Relaxed structures from a DFT study of interstitial O near the interface of SiO2 on the polar faces of 4H-SiC (model 3)

They can include metastable forms and reference structures, such as a clean host or a free molecule. Learned potentials proposed many of the starting structures, and made any amorphous part.

A periodic cell (C91H8O63Si119, charge -1, net moment 1 μB), relaxed in r2SCAN:
281
Lattice="11.0972 0 0 -0.4268 11.089 0 -0.2774 0.1456 26.3739" pbc="T T T"
C 8.046 0.796 0.642
C 7.149 3.775 0.65
C 4.135 4.508 0.584
C 3.286 7.494 0.576
C 5.522 9.655 0.649
C 0.049 0.058 0.728
C 5.039 1.535 0.672
C 1.97 2.192 0.732
C 10.143 3.019 0.714
C 1.167 5.227 0.734
C 6.329 6.729 0.721
C 9.314 5.973 0.773
C 0.349 8.178 0.781
C 8.532 8.99 0.785
C 2.426 10.416 0.82
Si 3.726 2.761 1.218
Si 9.784 1.27 1.261
Si 6.749 2.036 1.287
Si 0.739 3.503 1.331
Si 8.862 4.249 1.307
Si 5.867 5.005 1.269
Si 2.877 5.746 1.258
Si 8.046 7.213 1.32
Si 5.027 7.954 1.286
Si 7.196 10.185 1.333
Si 4.199 10.894 1.264
Si -0.09 6.462 1.361
Si 2.043 8.666 1.37
Si 10.245 9.451 1.394
Si 1.637 0.551 1.603
C 3.732 2.771 3.137
C 5.875 5.011 3.14
C 9.741 1.279 3.183
C 6.739 2.028 3.164
C 0.758 3.502 3.221
C 8.865 4.242 3.198
C 2.895 5.736 3.167
C -0.085 6.463 3.242
C 8.033 7.222 3.205
C 5.021 7.954 3.179
C 7.194 10.153 3.187
C 4.182 10.894 3.171
C 2.054 8.672 3.254
C 10.193 9.428 3.268
C 1.623 0.548 3.389
Si 6.331 0.283 3.8
Si 8.446 2.512 3.825
Si 5.451 3.292 3.769
Si 2.473 4.003 3.836
Si 7.587 5.483 3.816
Si 4.595 6.228 3.816
Si 6.738 8.435 3.829
Si 3.359 1.057 3.869
Si 0.321 1.796 3.901
Si 10.575 4.738 3.855
Si 1.623 6.95 3.869
Si 9.738 7.7 3.869
Si 3.758 9.184 3.867
Si 0.782 9.893 3.94
Si 8.892 10.653 3.855
C 6.381 0.229 5.641
C 5.471 3.354 5.613
C 3.295 1.04 5.737
C 8.441 2.512 5.72
C 2.477 3.997 5.737
C 10.576 4.74 5.749
C 7.593 5.486 5.717
C 4.588 6.238 5.716
C 6.735 8.414 5.726
C 0.321 1.788 5.782
C 1.617 6.956 5.761
C 9.729 7.697 5.761
C 3.753 9.197 5.76
C 0.77 9.902 5.814
C 8.891 10.64 5.751
Si 6.675 2.009 6.303
Si 8.861 4.237 6.343
Si 5.872 5.007 6.316
Si 7.177 10.133 6.34
Si 1.612 0.555 6.407
Si 9.708 1.286 6.372
Si 3.815 2.757 6.414
Si 0.77 3.515 6.382
Si 2.892 5.717 6.37
Si -0.09 6.464 6.382
Si 8.016 7.198 6.357
Si 5.013 7.953 6.363
Si 2.059 8.679 6.408
Si 10.156 9.414 6.406
Si 4.227 10.957 6.429
O 5.152 1.579 7.102
C 8.857 4.254 8.234
C 5.84 4.981 8.225
C 8.004 7.195 8.249
C 7.142 10.124 8.249
C 1.598 0.552 8.311
C 9.715 1.27 8.257
C 6.828 2.043 8.314
C 3.631 2.838 8.341
C 0.723 3.516 8.279
C 2.865 5.739 8.27
C -0.104 6.47 8.279
C 5.005 7.916 8.261
C 2.009 8.662 8.303
C 10.135 9.413 8.303
C 4.117 10.787 8.355
Si 4.934 1.519 8.848
Si 7.143 3.788 8.844
Si 10.987 0.051 8.93
Si 8.023 0.741 8.874
Si 1.993 2.297 8.947
Si 10.119 3.002 8.873
Si 4.117 4.504 8.912
Si 1.166 5.236 8.912
Si 9.289 5.976 8.878
Si 6.294 6.701 8.864
Si 3.292 7.441 8.922
Si 0.315 8.185 8.944
Si 8.431 8.907 8.915
Si 5.426 9.628 8.909
Si 2.431 10.371 8.945
C 7.989 0.753 10.749
C 7.141 3.759 10.712
C 4.969 1.53 10.771
C 10.126 2.988 10.762
C 4.131 4.499 10.809
C 1.16 5.237 10.822
C 9.303 5.977 10.771
C 6.303 6.709 10.753
C 3.283 7.434 10.844
C 8.442 8.897 10.839
C 5.436 9.637 10.797
C 2.426 10.398 10.843
C 2.013 2.282 10.858
C 0.32 8.203 10.874
C 10.539 11.147 10.851
Si 6.696 2.014 11.279
Si 8.861 4.243 11.318
Si 5.856 4.986 11.325
Si 9.65 1.286 11.433
Si 0.717 3.512 11.426
Si 8.008 7.153 11.44
Si 5.01 7.913 11.404
Si 7.141 10.126 11.403
Si 4.154 10.887 11.397
Si 1.584 0.554 11.46
Si 3.742 2.776 11.472
Si 2.855 5.703 11.487
Si -0.102 6.473 11.468
Si 2.031 8.692 11.508
Si 10.134 9.431 11.519
C 6.703 1.997 13.099
C 8.89 4.255 13.145
C 5.843 4.988 13.144
C 1.588 0.587 13.347
C 0.69 3.519 13.312
C 5.013 7.879 13.283
C 7.127 10.107 13.281
C 4.174 10.88 13.291
C 9.598 1.298 13.365
C -0.079 6.487 13.395
C 8.013 7.109 13.375
C 3.775 2.783 13.468
C 2.847 5.678 13.456
C 2.064 8.718 13.451
C 10.14 9.459 13.492
Si 6.307 0.333 13.778
Si 3.346 1.025 13.93
Si 0.222 1.795 13.858
Si 8.268 2.652 13.867
Si 5.632 3.297 13.9
Si 10.498 4.761 13.897
Si 7.522 5.265 13.897
Si 4.616 6.139 13.877
Si 6.726 8.35 13.858
Si 9.7 7.683 14.026
Si 3.839 9.16 13.977
Si 8.764 10.66 14.01
Si 2.372 3.914 14.057
Si 1.633 6.993 14.05
Si 0.79 9.991 14.084
C 7.152 3.724 15.123
O 6.427 0.553 15.399
O 0.069 1.864 15.474
O 10.204 4.834 15.534
O 4.834 5.946 15.494
H 9.687 7.649 15.51
O 6.691 8.25 15.488
O 3.406 0.848 15.558
O 4.208 9.14 15.617
O 2.029 3.638 15.698
O 1.75 7.183 15.695
O 0.997 10.239 15.737
O 8.445 10.677 15.65
H 7.158 3.712 16.208
Si 0.994 2.644 16.537
Si 5.534 8.746 16.508
Si 7.093 11.102 16.458
Si 2.383 0.168 16.605
Si 10.502 4.88 17.116
Si 4.699 6.049 17.087
Si 1.853 6.747 17.246
O 6.285 9.953 17.295
O 1.685 1.443 17.357
O 7.892 1.206 17.467
O -0.02 3.423 17.533
O 0.582 5.86 17.541
O 3.168 5.866 17.518
O 5.198 7.535 17.529
O 5.509 4.863 17.806
O 2.72 10.534 17.821
O 9.307 5.498 18.029
O 1.823 7.854 18.427
Si 7.599 1.668 18.962
O 7.043 3.184 19.023
Si 5.726 4.103 19.211
Si 9.628 6.269 19.447
O 10.504 7.653 19.436
Si 2.584 10.53 19.431
O 4.472 3.166 19.629
O 6.526 0.684 19.693
Si 0.908 8.221 19.726
O 8.999 1.602 19.776
O 1.159 9.832 19.847
O 3.838 9.616 19.92
O 8.181 6.671 20.023
O 3.071 0.935 20.074
O 10.435 5.167 20.342
O 5.975 5.219 20.351
O 5.889 7.875 20.508
Si 3.853 2.179 20.767
Si 6.772 6.553 20.794
Si 4.782 8.933 21.041
O 1.356 7.624 21.176
Si 6.284 0.602 21.307
Si 9.062 1.688 21.383
O 5.034 1.548 21.683
O 2.923 3.051 21.751
O 9.418 3.189 21.819
Si 10.364 4.494 21.81
O 5.585 10.16 21.756
O 10.143 0.661 21.988
O 7.615 1.232 21.98
O 3.819 8.121 22.041
O 2.791 5.699 22.085
Si 2.47 7.276 22.302
O 0.697 4.138 22.443
O 7.101 6.388 22.373
Si 2.3 4.254 22.626
O 9.648 5.576 22.747
O 8.758 9.64 23.229
Si 8.264 6.001 23.419
Si 9.517 11.06 23.431
O 2.018 7.606 23.857
O -0.112 11.026 24.098
O 2.72 4.19 24.201
O 8.68 7.283 24.287
O 9.038 0.841 24.436
Si 8.076 8.748 24.4
O 7.796 4.902 24.474
O 6.469 8.632 24.496
O 7.142 2.434 24.634
O 5.297 4.155 24.583
O 5.973 11.11 24.638
O 4.08 6.415 24.733
O 3.975 9.115 24.662
Si 3.177 7.742 25.049
Si 3.931 4.834 25.099
Si 7.602 1.001 25.171
Si 6.771 3.883 25.18
Si 5.397 9.682 25.175
Si 0.834 0.395 25.552
O 1.372 1.971 25.683
O 8.579 9.438 25.76
O 1.755 10.547 25.768
H 4.764 1.662 25.947
H 9.904 3.189 25.99
H 0.833 5.365 26.009
H 6.072 6.893 26
H 9.081 6.13 26.059
H 0.074 8.333 26.057

A periodic cell (C91H8O63Si119, charge +2), relaxed in HSE06:
281
Lattice="11.0972 0 0 -0.4268 11.089 0 -0.2774 0.1456 26.3739" pbc="T T T"
C 4.134 4.481 0.604
C 3.291 7.47 0.593
C 0.056 0.038 0.744
C 8.053 0.77 0.66
C 5.043 1.507 0.69
C 1.97 2.164 0.732
C 10.151 2.993 0.713
C 7.148 3.749 0.67
C 1.173 5.207 0.749
C 5.522 9.63 0.683
C 9.316 5.954 0.781
C 6.325 6.695 0.763
C 0.351 8.159 0.79
C 8.529 8.968 0.799
C 2.426 10.397 0.83
Si 3.723 2.732 1.208
Si 9.79 1.245 1.256
Si 6.758 2.004 1.278
Si 0.745 3.481 1.322
Si 8.87 4.224 1.285
Si 5.861 4.964 1.283
Si 2.884 5.728 1.258
Si 8.049 7.197 1.318
Si 5.023 7.927 1.293
Si 4.2 10.867 1.271
Si -0.087 6.444 1.358
Si 2.045 8.644 1.367
Si 10.245 9.433 1.394
Si 7.192 10.167 1.351
Si 1.639 0.529 1.612
C 3.727 2.74 3.142
C 9.748 1.259 3.19
C 6.751 1.991 3.172
C 0.768 3.482 3.223
C 8.887 4.213 3.187
C 5.881 4.959 3.201
C 2.902 5.717 3.187
C -0.08 6.448 3.249
C 8.038 7.213 3.208
C 5.023 7.925 3.207
C 7.184 10.143 3.232
C 4.18 10.871 3.196
C 2.054 8.653 3.262
C 10.193 9.413 3.28
C 1.628 0.529 3.409
Si 5.445 3.199 3.745
Si 6.316 0.271 3.823
Si 8.46 2.489 3.803
Si 2.475 3.985 3.811
Si 10.592 4.721 3.836
Si 7.634 5.469 3.761
Si 4.595 6.205 3.808
Si 6.74 8.417 3.831
Si 3.355 1.032 3.872
Si 0.327 1.778 3.892
Si 1.624 6.935 3.865
Si 9.744 7.687 3.864
Si 3.752 9.157 3.855
Si 0.781 9.874 3.936
Si 8.895 10.637 3.858
C 5.455 3.187 5.648
C 6.312 0.262 5.724
C 8.455 2.494 5.715
C 2.481 3.991 5.728
C 10.603 4.729 5.738
C 7.647 5.466 5.662
C 6.731 8.41 5.736
C 3.341 1.042 5.771
C 0.335 1.779 5.78
C 4.624 6.182 5.776
C 1.629 6.942 5.767
C 9.727 7.684 5.766
C 3.749 9.158 5.759
C 0.771 9.892 5.816
C 8.879 10.633 5.758
Si 5.947 4.909 5.989
Si 6.752 1.972 6.306
Si 8.913 4.216 6.313
Si 8.014 7.193 6.348
Si 1.62 0.545 6.396
Si 9.732 1.266 6.369
Si 3.75 2.771 6.354
Si 0.777 3.501 6.374
Si 2.886 5.703 6.38
Si -0.087 6.458 6.38
Si 5.031 7.941 6.373
Si 2.046 8.664 6.41
Si 10.153 9.407 6.404
Si 7.171 10.13 6.358
Si 4.179 10.887 6.375
O 6.273 4.56 7.787
C 6.745 1.944 8.205
C 8.94 4.226 8.21
C 7.988 7.183 8.247
C 1.608 0.558 8.294
C 9.729 1.267 8.251
C 3.755 2.805 8.253
C 0.787 3.515 8.271
C 2.815 5.766 8.277
C -0.12 6.484 8.275
C 4.962 8.006 8.268
C 2.019 8.69 8.304
C 10.142 9.417 8.298
C 7.157 10.113 8.253
C 4.152 10.922 8.261
C 5.53 5.311 8.579
Si 7.373 3.537 8.821
Si 10.995 0.052 8.935
Si 8.037 0.728 8.86
Si 5.002 1.55 8.884
Si 2.042 2.274 8.928
Si 10.198 2.976 8.873
Si 1.123 5.253 8.931
Si 9.285 5.979 8.892
Si 8.453 8.915 8.927
Si 5.427 9.716 8.899
Si 2.45 10.414 8.926
Si 3.916 4.487 9.031
Si 6.301 6.953 8.987
Si 3.269 7.474 8.954
Si 0.317 8.203 8.956
C 7.121 3.786 10.622
C 7.99 0.779 10.725
C 10.132 3.002 10.745
C 10.969 0.075 10.84
C 4.968 1.555 10.758
C 2.029 2.3 10.833
C 1.146 5.259 10.825
C 9.295 6.003 10.767
C 6.297 6.77 10.818
C 8.443 8.916 10.836
C 5.423 9.675 10.778
C 2.44 10.421 10.816
C 4.078 4.503 10.869
C 3.276 7.449 10.856
C 0.319 8.223 10.872
Si 6.694 2.022 11.272
Si 8.873 4.27 11.301
Si 5.835 5.015 11.313
Si 9.654 1.301 11.434
Si 0.72 3.529 11.428
Si 4.982 7.964 11.44
Si 7.14 10.151 11.399
Si 4.148 10.91 11.41
Si 1.588 0.57 11.453
Si 3.728 2.773 11.523
Si 2.819 5.736 11.54
Si -0.108 6.5 11.485
Si 8.025 7.185 11.48
Si 2.025 8.72 11.516
Si 10.137 9.453 11.531
C 6.7 2.023 13.069
C 8.883 4.271 13.111
C 5.84 5.004 13.114
C 1.587 0.611 13.327
C 9.591 1.32 13.347
C 0.688 3.539 13.296
C 5.004 7.906 13.292
C 7.124 10.127 13.261
C 4.173 10.907 13.284
C -0.083 6.51 13.394
C 8.013 7.125 13.385
C 2.061 8.749 13.44
C 3.776 2.796 13.474
C 2.837 5.701 13.471
C 10.136 9.481 13.479
Si 6.312 0.356 13.773
Si 0.218 1.815 13.849
Si 8.265 2.673 13.849
Si 3.338 1.038 13.945
Si 5.635 3.318 13.89
Si 10.489 4.78 13.896
Si 7.52 5.279 13.883
Si 4.616 6.157 13.885
Si 6.722 8.375 13.863
Si 9.701 7.708 14.037
Si 3.834 9.189 13.992
Si 8.76 10.682 14.005
Si 2.361 3.93 14.068
Si 1.627 7.03 14.069
Si 0.785 10.019 14.084
C 7.15 3.743 15.089
O 6.456 0.601 15.375
O 0.059 1.884 15.452
O 10.156 4.843 15.511
O 4.874 5.938 15.478
H 9.688 7.684 15.516
O 6.691 8.276 15.478
O 3.395 0.847 15.557
O 4.217 9.172 15.607
O 8.441 10.695 15.627
O 2.014 3.642 15.68
O 1.752 7.253 15.69
O 0.981 10.27 15.717
H 7.153 3.735 16.174
Si 0.973 2.66 16.533
Si 5.537 8.766 16.508
Si 7.1 11.132 16.457
Si 2.365 0.181 16.618
Si 10.478 4.904 17.104
Si 4.706 6.055 17.081
Si 1.848 6.774 17.242
O 1.667 1.463 17.341
O 6.281 9.983 17.269
O 7.909 1.226 17.456
O -0.046 3.445 17.503
O 0.577 5.875 17.459
O 3.164 5.887 17.455
O 5.198 7.546 17.501
O 5.499 4.871 17.806
O 2.684 10.538 17.825
O 9.306 5.527 18.024
O 1.815 7.842 18.445
Si 7.608 1.678 18.961
O 7.038 3.186 18.998
Si 5.725 4.103 19.212
O 10.504 7.651 19.44
Si 2.572 10.535 19.445
Si 9.61 6.285 19.458
O 4.47 3.172 19.626
O 6.541 0.686 19.678
Si 0.901 8.22 19.744
O 9.006 1.606 19.77
O 3.83 9.622 19.915
O 1.154 9.828 19.858
O 8.163 6.699 20.014
O 3.064 0.943 20.07
O 5.988 5.215 20.347
O 10.394 5.173 20.353
O 5.859 7.863 20.517
Si 3.855 2.181 20.763
Si 6.764 6.558 20.794
Si 4.771 8.941 21.04
O 1.349 7.619 21.19
Si 6.291 0.601 21.288
Si 9.07 1.672 21.377
O 5.042 1.546 21.663
O 5.587 10.162 21.741
O 2.939 3.054 21.759
O 9.45 3.159 21.825
Si 10.362 4.481 21.811
O 10.136 0.631 21.99
O 7.62 1.224 21.971
O 2.813 5.707 22.101
O 3.801 8.153 22.055
Si 2.473 7.278 22.302
O 0.709 4.156 22.425
O 7.111 6.389 22.371
Si 2.306 4.26 22.614
O 9.638 5.529 22.784
O 8.775 9.612 23.261
Si 8.256 5.986 23.422
Si 9.523 11.038 23.43
O 2.035 7.582 23.875
O -0.108 11.015 24.111
O 2.707 4.192 24.205
O 8.679 7.255 24.312
Si 8.09 8.723 24.42
O 9.047 0.801 24.46
O 7.754 4.915 24.499
O 6.484 8.615 24.546
O 5.276 4.091 24.619
O 7.17 2.418 24.669
O 3.983 9.095 24.703
O 5.967 11.096 24.681
O 4.105 6.391 24.776
Si 3.191 7.715 25.045
Si 3.923 4.807 25.095
Si 7.614 0.974 25.174
Si 6.765 3.862 25.181
Si 5.407 9.662 25.192
Si 0.84 0.379 25.554
O 1.376 1.95 25.714
O 8.579 9.409 25.797
O 1.761 10.54 25.801
H 4.769 1.627 25.965
H 9.919 3.154 25.989
H 0.848 5.35 26.024
H 6.055 6.843 26.042
H 9.077 6.129 26.065
H 0.075 8.316 26.067

A periodic cell (C91H8O63Si119, charge +1, net moment 1 μB), relaxed in HSE06:
281
Lattice="11.0972 0 0 -0.4268 11.089 0 -0.2774 0.1456 26.3739" pbc="T T T"
C 4.133 4.478 0.605
C 3.291 7.467 0.596
C 0.055 0.035 0.746
C 8.053 0.768 0.662
C 5.043 1.504 0.692
C 1.97 2.162 0.734
C 10.152 2.991 0.715
C 7.149 3.746 0.67
C 5.522 9.627 0.686
C 1.174 5.205 0.753
C 9.317 5.952 0.782
C 6.326 6.694 0.762
C 0.351 8.156 0.793
C 8.53 8.966 0.801
C 2.426 10.394 0.831
Si 3.723 2.73 1.215
Si 9.79 1.244 1.264
Si 6.757 2.002 1.285
Si 0.746 3.478 1.329
Si 8.871 4.221 1.292
Si 5.861 4.963 1.29
Si 2.885 5.725 1.268
Si 8.049 7.194 1.324
Si 5.024 7.923 1.303
Si 4.2 10.865 1.278
Si -0.087 6.441 1.365
Si 2.045 8.642 1.375
Si 10.246 9.429 1.402
Si 7.193 10.164 1.359
Si 1.64 0.526 1.616
C 3.728 2.738 3.142
C 9.748 1.256 3.192
C 6.751 1.988 3.173
C 0.769 3.479 3.224
C 8.887 4.211 3.187
C 5.881 4.956 3.195
C 2.905 5.715 3.19
C 8.038 7.209 3.208
C 5.023 7.92 3.21
C 7.184 10.139 3.234
C 4.18 10.868 3.197
C -0.079 6.446 3.251
C 2.054 8.65 3.265
C 10.193 9.41 3.282
C 1.628 0.526 3.41
Si 6.316 0.268 3.829
Si 8.459 2.488 3.81
Si 5.446 3.201 3.754
Si 2.477 3.984 3.82
Si 10.592 4.719 3.842
Si 7.629 5.465 3.771
Si 4.601 6.196 3.829
Si 6.739 8.413 3.839
Si 3.356 1.031 3.878
Si 0.327 1.777 3.898
Si 1.626 6.931 3.873
Si 9.742 7.683 3.871
Si 3.754 9.152 3.863
Si 0.781 9.871 3.942
Si 8.895 10.635 3.864
C 5.457 3.181 5.641
C 6.312 0.256 5.725
C 8.456 2.492 5.717
C 2.483 3.99 5.73
C 10.608 4.727 5.738
C 7.651 5.462 5.656
C 6.731 8.405 5.739
C 3.341 1.039 5.771
C 0.335 1.778 5.782
C 4.634 6.169 5.781
C 1.631 6.94 5.769
C 9.726 7.682 5.768
C 3.75 9.153 5.762
C 0.77 9.891 5.818
C 8.879 10.632 5.76
Si 5.962 4.89 6.066
Si 6.749 1.968 6.312
Si 8.916 4.218 6.319
Si 1.621 0.544 6.401
Si 9.731 1.266 6.375
Si 3.756 2.77 6.359
Si 0.781 3.501 6.38
Si 2.892 5.702 6.397
Si -0.086 6.457 6.386
Si 8.012 7.185 6.356
Si 5.031 7.931 6.391
Si 2.047 8.663 6.416
Si 10.152 9.404 6.409
Si 7.169 10.124 6.365
Si 4.178 10.884 6.38
O 6.321 4.52 7.749
C 6.75 1.936 8.207
C 8.95 4.221 8.212
C 7.979 7.181 8.25
C 1.608 0.561 8.296
C 9.729 1.267 8.252
C 3.754 2.81 8.252
C 0.787 3.514 8.273
C 2.793 5.765 8.286
C -0.13 6.485 8.277
C 4.964 8.021 8.279
C 2.016 8.692 8.306
C 10.138 9.417 8.3
C 7.157 10.112 8.256
C 4.15 10.93 8.263
C 5.535 5.301 8.576
Si 7.349 3.563 8.795
Si 10.994 0.052 8.934
Si 8.034 0.729 8.859
Si 5.003 1.558 8.88
Si 2.049 2.282 8.925
Si 10.198 2.979 8.872
Si 1.12 5.26 8.928
Si 9.277 5.977 8.889
Si 3.271 7.47 8.949
Si 8.445 8.906 8.925
Si 5.421 9.715 8.898
Si 2.45 10.416 8.925
Si 3.946 4.515 9.011
Si 6.276 6.916 8.981
Si 0.314 8.202 8.954
C 7.13 3.782 10.615
C 7.992 0.78 10.725
C 10.135 3.002 10.746
C 10.97 0.077 10.841
C 4.969 1.561 10.757
C 2.028 2.301 10.832
C 1.14 5.261 10.826
C 9.29 6.005 10.767
C 6.301 6.792 10.822
C 8.444 8.92 10.836
C 5.422 9.684 10.78
C 2.44 10.424 10.817
C 4.066 4.506 10.862
C 3.276 7.452 10.857
C 0.318 8.225 10.871
Si 6.699 2.033 11.264
Si 8.866 4.268 11.293
Si 5.833 5.024 11.272
Si 1.589 0.573 11.448
Si 9.654 1.304 11.429
Si 0.72 3.531 11.422
Si 4.988 7.967 11.437
Si 7.14 10.154 11.394
Si 4.15 10.918 11.406
Si 3.728 2.787 11.513
Si 2.82 5.734 11.531
Si -0.114 6.5 11.479
Si 8.014 7.19 11.476
Si 2.027 8.72 11.511
Si 10.135 9.455 11.525
C 6.7 2.025 13.065
C 8.884 4.274 13.108
C 5.839 5.008 13.091
C 1.587 0.613 13.326
C 9.591 1.323 13.347
C 0.688 3.541 13.296
C 5.001 7.912 13.294
C 7.124 10.131 13.26
C 4.172 10.911 13.284
C -0.084 6.514 13.393
C 8.014 7.13 13.386
C 2.06 8.752 13.44
C 3.775 2.8 13.473
C 2.836 5.705 13.471
C 10.135 9.484 13.479
Si 6.311 0.361 13.767
Si 0.218 1.818 13.844
Si 8.263 2.678 13.842
Si 3.339 1.044 13.939
Si 5.633 3.326 13.873
Si 10.488 4.784 13.888
Si 7.515 5.284 13.866
Si 4.619 6.158 13.87
Si 6.721 8.377 13.857
Si 9.699 7.71 14.034
Si 3.833 9.192 13.988
Si 8.759 10.684 13.999
Si 2.363 3.935 14.062
Si 1.625 7.03 14.062
Si 0.784 10.021 14.078
C 7.144 3.752 15.079
O 6.451 0.6 15.374
O 0.062 1.883 15.451
O 10.167 4.849 15.511
O 4.876 5.939 15.469
H 9.694 7.69 15.515
O 6.691 8.285 15.477
O 3.394 0.852 15.556
O 4.211 9.176 15.61
O 8.441 10.698 15.627
O 2.016 3.647 15.681
O 1.741 7.25 15.69
O 0.98 10.272 15.717
H 7.144 3.747 16.164
Si 7.098 11.131 16.449
Si 0.976 2.662 16.526
Si 5.534 8.77 16.501
Si 2.363 0.185 16.61
Si 10.486 4.905 17.099
Si 4.708 6.058 17.067
Si 1.848 6.774 17.237
O 1.668 1.465 17.341
O 6.279 9.985 17.27
O 7.906 1.223 17.456
O -0.041 3.445 17.503
O 0.58 5.875 17.479
O 3.167 5.891 17.453
O 5.201 7.547 17.497
O 5.498 4.874 17.801
O 2.681 10.543 17.823
O 9.31 5.525 18.023
O 1.819 7.843 18.445
Si 7.606 1.678 18.956
O 7.037 3.187 19
Si 5.724 4.106 19.204
O 10.507 7.652 19.444
Si 2.572 10.537 19.439
Si 9.614 6.283 19.453
O 4.47 3.175 19.624
O 6.538 0.69 19.678
Si 0.906 8.219 19.743
O 9.002 1.604 19.77
O 3.832 9.624 19.912
O 1.157 9.827 19.86
O 8.167 6.699 20.012
O 3.065 0.943 20.07
O 5.988 5.218 20.341
O 10.396 5.173 20.354
O 5.864 7.866 20.516
Si 3.854 2.184 20.76
Si 6.767 6.558 20.79
Si 4.772 8.943 21.036
O 1.353 7.62 21.191
Si 6.289 0.605 21.287
Si 9.069 1.67 21.376
O 5.04 1.549 21.663
O 5.587 10.165 21.738
O 2.937 3.057 21.755
O 9.455 3.156 21.823
Si 10.363 4.482 21.811
O 10.131 0.626 21.991
O 7.617 1.229 21.97
O 2.815 5.708 22.101
O 3.804 8.153 22.051
Si 2.476 7.28 22.305
O 0.71 4.159 22.426
O 7.111 6.385 22.366
Si 2.308 4.261 22.617
O 9.636 5.526 22.783
O 8.774 9.609 23.262
Si 8.253 5.982 23.423
Si 9.519 11.037 23.435
O 2.037 7.584 23.875
O -0.111 11.018 24.113
O 2.709 4.19 24.204
O 8.676 7.254 24.308
Si 8.087 8.722 24.423
O 9.04 0.801 24.457
O 7.751 4.908 24.493
O 6.481 8.615 24.541
O 5.276 4.092 24.618
O 7.165 2.414 24.668
O 3.984 9.091 24.703
O 5.965 11.092 24.682
O 4.101 6.388 24.773
Si 3.923 4.806 25.103
Si 3.19 7.713 25.055
Si 7.61 0.973 25.182
Si 6.762 3.858 25.187
Si 5.406 9.659 25.2
Si 0.837 0.377 25.56
O 1.374 1.948 25.713
O 8.576 9.407 25.797
O 1.759 10.537 25.8
H 4.769 1.624 25.968
H 9.921 3.15 25.992
H 0.85 5.348 26.028
H 6.055 6.843 26.041
H 9.08 6.125 26.067
H 0.076 8.315 26.071
